Simulation summary

Within r²SCAN, amorphous Ta62Cu38 (remark: a learned potential made the glass) is found to have a density of 14.21 g/cm³, a mean coordination of 12.5, a mean bond length of 2.833 Å and a formation energy of 0.169 eV/atom.
Within r2SCAN+rVV10, a-SnO2–MgO (72 mol% SnO2, 28 mol% MgO) (remark: a learned potential made the glass) is found to have a density of 5.816 g/cm³, a Young's modulus of 132 GPa, a mean coordination of the cations of 5.60, a mean bond length of 2.060 Å and a formation energy of -2.01 eV/atom.
amorphous Sb54Se46 was studied in r2SCAN+rVV10 (remark: a learned potential made the glass), where its density equals 5.579 g/cm³, its Young's modulus equals 25.1 GPa, its mean coordination equals 2.78, its mean bond length equals 2.735 Å and its formation energy equals -0.102 eV/atom.
a-Ta2O5–GeO2–SiO2 (73.9 mol% Ta2O5, 17.4 mol% GeO2, 8.7 mol% SiO2) was studied in r2SCAN+rVV10 (remark: a learned potential made the glass), where its density equals 6.921 g/cm³, its Young's modulus equals 85.1 GPa, its mean coordination of the cations equals 5.42, its mean bond length equals 1.925 Å and its formation energy equals -2.89 eV/atom.
Within r2SCAN+rVV10, a-Ge7As8Sb12S73 (at.%) (remark: a learned potential made the glass) is found to have a density of 3.003 g/cm³, a Young's modulus of 14.2 GPa, a mean coordination of 2.37, a mean bond length of 2.286 Å and a formation energy of -0.0954 eV/atom.
Within r2SCAN+rVV10, amorphous Si78Zr22 oxynitride with 55% N (remark: a learned potential made the glass) is found to have a density of 3.403 g/cm³, a Young's modulus of 151 GPa, a mean coordination of the cations of 4.39, a mean bond length of 1.828 Å and a formation energy of -1.97 eV/atom.
Ta40Ti36Si24 metallic glass (at.%) was studied in r²SCAN (remark: a learned potential made the glass), where its density equals 9.566 g/cm³, its mean coordination equals 12.2, its mean bond length equals 2.885 Å and its formation energy equals -0.254 eV/atom.
Within r²SCAN, Co50Ni15B35 metallic glass (at.%) (remark: a learned potential made the glass) is found to have a density of 7.909 g/cm³, a mean coordination of 11.8, a mean bond length of 2.316 Å and a formation energy of -0.0548 eV/atom.
a-La2O3–Nb2O5–TiO2 (39.2 mol% La2O3, 27.5 mol% Nb2O5, 33.3 mol% TiO2) was studied in r2SCAN+rVV10 (remark: a learned potential made the glass), where its density equals 5.387 g/cm³, its Young's modulus equals 88.5 GPa, its mean coordination of the cations equals 6.52, its mean bond length equals 2.257 Å and its formation energy equals -3.42 eV/atom.
a-HfO2–Y2O3–Ta2O5–TiO2 (63.8 mol% HfO2, 14.7 mol% Y2O3, 8 mol% Ta2O5, 13.5 mol% TiO2) was studied in r2SCAN+rVV10 (remark: a learned potential made the glass), where its density equals 7.799 g/cm³, its Young's modulus equals 138 GPa, its mean coordination of the cations equals 6.35, its mean bond length equals 2.130 Å and its formation energy equals -3.64 eV/atom.
Within r²SCAN, amorphous Ni55P25Fe11Co9 (remark: a learned potential made the glass) is found to have a density of 7.748 g/cm³, a mean coordination of 11.6, a mean bond length of 2.472 Å and a formation energy of -0.291 eV/atom.
Within r2SCAN+rVV10, a-SiO2–La2O3–HfO2 (58.8 mol% SiO2, 17.6 mol% La2O3, 23.5 mol% HfO2) (remark: a learned potential made the glass) is found to have a density of 5.002 g/cm³, a Young's modulus of 87.5 GPa, a mean coordination of the cations of 5.37, a mean bond length of 2.090 Å and a formation energy of -3.38 eV/atom.
Within r2SCAN+rVV10, a-La2O3–ZrO2–Al2O3 (48.8 mol% La2O3, 45 mol% ZrO2, 6.2 mol% Al2O3) (remark: a learned potential made the glass) is found to have a density of 5.840 g/cm³, a Young's modulus of 91.6 GPa, a mean coordination of the cations of 6.35, a mean bond length of 2.338 Å and a formation energy of -3.68 eV/atom.
Within r2SCAN+rVV10, a-Sb21Te79 (at.%) (remark: a learned potential made the glass) is found to have a density of 5.873 g/cm³, a Young's modulus of 21.8 GPa, a mean coordination of 2.52, a mean bond length of 2.895 Å and a formation energy of 0.0538 eV/atom.
a-SiO2–Y2O3–Ta2O5 (62.1 mol% SiO2, 23.4 mol% Y2O3, 14.5 mol% Ta2O5) was studied in a learned potential, where its density equals 4.498 g/cm³, its number density equals 71.09 atoms/nm³ and its mean coordination of the cations equals 5.226.
a-SrO–TiO2–Ta2O5 (50.8 mol% SrO, 45.6 mol% TiO2, 3.6 mol% Ta2O5) was studied in r2SCAN+rVV10 (remark: a learned potential made the glass), where its density equals 4.526 g/cm³, its Young's modulus equals 73.5 GPa, its mean coordination of the cations equals 6.15, its mean bond length equals 2.302 Å and its formation energy equals -3.35 eV/atom.